Computed values

Within HSE06 hybrid DFT, ordered InSb0.5P0.5 (space group P-4m2) (remark: doubtful: it includes the strain energy of another functional's geometry) is found to have an InP–InSb mixing energy (F-43m endmembers as reference) of 54.06 meV/atom.